First-principles data

At the revPBE level, ScGaAlN3 (space group I4mm, #107) shows a hole mass (harmonic mean over directions) of 0.333 m_e.

According to r²SCAN+D3(BJ), MgSn5O6 (space group P4mm, #99) has a hole mass (harmonic mean over directions) of 1.239 m_e.

At the SevenNet-0 (machine-learned potential) level, Sc2YN3 (space group P-3m1, #164) shows a volume of 12.6 Å³ per atom.

According to PBEsol, HfTiMo2 (space group P2/m) (at 3 GPa) has a computed band gap of 0.00 eV.

According to PET-MAD-S 1.6 (machine-learned potential), K2Sn2CS (space group P3m1, #156) has a bulk modulus of 33 GPa.

At the r²SCAN level, ThB12 (space group Fm-3m) (at 10 GPa) shows a lattice constant a of 7.498 Å, a density of 5.699 g/cm³, a mean distance to the nearest neighbour of 1.806 Å, a shortest distance from B to its first shell of neighbours of 1.724 Å, a longest distance from B to its first shell of neighbours of 1.789 Å and a change in volume of -3.897 %. In the lab, ThB12 (UB12 type, Fm-3m) shows a = 7.612 Å (powder, prepared at 65 kbar, X-ray diffraction).

At the PBEsol level, MgAl2 (space group Fd-3m, #227) (+1.5% biaxial strain in the (001) plane) shows a density of states within about 0.2 eV of the Fermi level of 0.353 states/eV per atom, an energy relative to the unstrained cell of 2.113 meV/atom and a mean in-plane stress, positive in tension of 1.395 GPa.

At the PBEsol level, SnGe2SiO8 (space group Cmmm, #65) (-1.5% uniaxial strain along [100]) shows a lowest optical phonon at the zone centre (negative if imaginary) of 144.6 cm⁻¹, a mean electronic relative permittivity of 4.216 and a long-wavelength refractive index (mean over directions) of 2.053.